{"compound": "O vacancy decorated with 2 F atoms near the amorphous HfO2/amorphous SiO2 interface", "system": "5.5 Å from interface 1 on the amorphous HfO2 side", "method": "HSE06", "remark": "one site in one model; shallow levels aren't counted", "Fermi-level-independent charge state in the band gap of amorphous HfO2 [e]": 0.00}